DFT results

surface reaction SiH2Cl2* → SiHCl2* + H* over IrSi(011), Si-terminated, axes b < a < c, with a preadsorbed F density of 5.1 per nm², slab cell with a surface area of 1.57 nm² / harmonic transition-state theory on rev-vdW-DF2 (remark: this method missed its lab check on clean surfaces' barriers; it may split as it lands) / log10 of the forward rate coefficient in s⁻¹ at 200 °C 10.9 / log10 of the forward rate coefficient in s⁻¹ at 300 °C 11.1 / log10 of the forward rate coefficient in s⁻¹ at 400 °C 11.3
decomposition of surface-bound Mo(CH2CHCHCH2)3 to surface-bound Mo(CH2CHCHCH2)2(CH2CHCCH2) and hydrogen adatom on Mo(110) / harmonic transition-state theory on r2SCAN+rVV10//rev-vdW-DF2 (remark: the same calculation in rev-vdW-DF2 missed its lab check on barriers; the barrier may be far too high, as the path may not begin at the reactant's lowest pose) / log10 of the forward rate coefficient in s⁻¹ at 200 °C 4.8 / log10 of the forward rate coefficient in s⁻¹ at 300 °C 6.4 / log10 of the forward rate coefficient in s⁻¹ at 400 °C 7.6
decomposition of SiH3CH3* to SiH2CH3* + H* over silicon-terminated NiSi2(111) with preadsorbed chlorine (9.5 atoms/nm²), slab cell with a surface area of 1.15 nm² / harmonic transition-state theory on r2SCAN+rVV10//rev-vdW-DF2 (remark: the same calculation in rev-vdW-DF2 missed its lab check on clean surfaces' barriers; the surface itself rearranges; the layer rearranges into a higher form than its reference, and a lower one may exist) / log10 of the forward rate coefficient in s⁻¹ at 200 °C -7.3 / log10 of the forward rate coefficient in s⁻¹ at 300 °C -4.1 / log10 of the forward rate coefficient in s⁻¹ at 400 °C -1.8 / log10 of the reverse rate constant in s⁻¹ at 300 °C, per site at unit coverages 3.8 / log10 of the reactive sticking coefficient at 300 °C, neglecting site blocking by the layer -17.0
CH3CH2CH2(a) → CH3CHCH2(a) + H(a) on RuAl(110)-Al/Ru / harmonic transition-state theory on r2SCAN+rVV10//rev-vdW-DF2 (remark: the same calculation in rev-vdW-DF2 missed its lab check on barriers; the slab's lower magnetic state isn't used) / log10 of the forward rate coefficient in s⁻¹ at 200 °C 12.9 / log10 of the forward rate coefficient in s⁻¹ at 300 °C 13.0 / log10 of the forward rate coefficient in s⁻¹ at 400 °C 13.1 / log10 of the reverse rate constant in s⁻¹ at 300 °C, per site at unit coverages 7.5
dissociation of adsorbed C6H6 into adsorbed cyclo[CCHCHCHCHCH] and adsorbed H on Rh(100) / harmonic transition-state theory on r2SCAN+rVV10//rev-vdW-DF2 (remark: the same calculation in rev-vdW-DF2 missed its lab check on barriers) / log10 of the forward rate coefficient in s⁻¹ at 200 °C -0.2 / log10 of the forward rate coefficient in s⁻¹ at 300 °C 2.1 / log10 of the forward rate coefficient in s⁻¹ at 400 °C 3.7 / log10 of the reverse rate constant in s⁻¹ at 300 °C, per site at unit coverages 8.4 / log10 of the reactive sticking coefficient at 300 °C 0.0
the reaction CCHCHCHO* → CHCHCHC* + O* on Pt(111) / harmonic transition-state theory on r2SCAN+rVV10//rev-vdW-DF2 (remark: the same calculation in rev-vdW-DF2 missed its lab check on barriers) / log10 of the forward rate coefficient in s⁻¹ at 200 °C -4.5 / log10 of the forward rate coefficient in s⁻¹ at 300 °C -1.4 / log10 of the forward rate coefficient in s⁻¹ at 400 °C 0.7 / log10 of the reverse rate constant in s⁻¹ at 300 °C, per site at unit coverages 2.1
reaction Co(tmeda)(C2H4)Cl* → Co(tmeda)Cl* + C2H4* on Co(0001), tmeda: tetramethylethylenediamine / harmonic transition-state theory on optB88-vdW//rev-vdW-DF2 (remark: the same calculation in rev-vdW-DF2 missed its lab check on barriers; a bond is so stretched that an adsorbate may be little more than its pieces; only an estimate, as no saddle converged) / log10 of the forward rate coefficient in s⁻¹ at 200 °C 11.0 / log10 of the forward rate coefficient in s⁻¹ at 300 °C 11.2 / log10 of the forward rate coefficient in s⁻¹ at 400 °C 11.4
the reaction SiH2I2* → SiHI2* + H* on Si-terminated MnP-type RhSi(011) (axes b < a < c) precovered with 8.8 Cl per nm², 1.58 nm² cell / harmonic transition-state theory on r2SCAN+rVV10//rev-vdW-DF2 (remark: the same calculation in rev-vdW-DF2 missed its lab check on clean surfaces' barriers; no saddle, and the path may rise further) / log10 of the forward rate coefficient in s⁻¹ at 200 °C 7.2 / log10 of the forward rate coefficient in s⁻¹ at 300 °C 8.2 / log10 of the forward rate coefficient in s⁻¹ at 400 °C 9.0 / log10 of the reverse rate constant in s⁻¹ at 300 °C, per site at unit coverages -0.9
conversion of Ta(CH3O)5(NH)* + H* to Ta(CH3O)4(NH)* + CH3OH* on the N termination of ε-TaN(10-11) / harmonic transition-state theory on RPBE//rev-vdW-DF2 (remark: a much lower path may exist; further bonds break past the saddle) / log10 of the forward rate constant in s⁻¹ at 200 °C, per site at unit coverages -11.3 / log10 of the forward rate constant in s⁻¹ at 300 °C, per site at unit coverages -7.0 / log10 of the forward rate constant in s⁻¹ at 400 °C, per site at unit coverages -4.0 / log10 of the reverse rate constant in s⁻¹ at 300 °C, per site at unit coverages -3.6
reaction TiCpCl3* + Si* → TiCpCl2* + SiCl* on Si-terminated C54-TiSi2(111) precovered with 8.8 Si per nm², slab cell with a surface area of 1.82 nm² / harmonic transition-state theory on rev-vdW-DF2 (remark: this method missed its lab check on clean surfaces' barriers; the saddle has no imaginary mode on a rigid slab; the surface itself rearranges; the search may have missed a lower arrangement of the layer; may be too fast, as any rise to the separated fragments isn't counted) / log10 of the forward rate constant in s⁻¹ at 200 °C, per site at unit coverages 0.3 / log10 of the forward rate constant in s⁻¹ at 300 °C, per site at unit coverages 2.2 / log10 of the forward rate constant in s⁻¹ at 400 °C, per site at unit coverages 3.6
*AlH3 + *NiCl2 → *AlH3Cl + *NiCl on Al-terminated NiAl(100) / harmonic transition-state theory on optB88-vdW//rev-vdW-DF2 (remark: the same calculation in rev-vdW-DF2 missed its lab check on barriers) / log10 of the forward rate constant in s⁻¹ at 200 °C, per site at unit coverages 8.2 / log10 of the forward rate constant in s⁻¹ at 300 °C, per site at unit coverages 9.1 / log10 of the forward rate constant in s⁻¹ at 400 °C, per site at unit coverages 9.8 / log10 of the reverse rate constant in s⁻¹ at 300 °C, per site at unit coverages 8.5
surface step Hf(NH)Br3* + H* → Hf(NH)Br2* + HBr* on the Hf/N-terminated (100) face of HfN / harmonic transition-state theory on optB88-vdW//rev-vdW-DF2 (remark: the same calculation in rev-vdW-DF2 missed its lab check on barriers; close to its periodic image, so may depend on the cell's size; freeing the products takes more than this barrier; the path's real top is probably higher; probably too high; only an estimate, as no saddle converged; a reactant or product has no intact minimum) / log10 of the forward rate constant in s⁻¹ at 200 °C, per site at unit coverages -17.2 / log10 of the forward rate constant in s⁻¹ at 300 °C, per site at unit coverages -11.6 / log10 of the forward rate constant in s⁻¹ at 400 °C, per site at unit coverages -7.7